Calculated properties

Formula, System, Theory, Remark, "ε(+2/0) − E_VBM at +2% (001) biaxial strain, lowest-energy orientation [eV]"
rock salt magnesia, "hydrogen at an interstitial site next to a gallium substitutional on magnesium, lowest-energy configuration for each charge state", HSE, the pair may not be bound; it may have changed its form; not checked against measurements, 3.978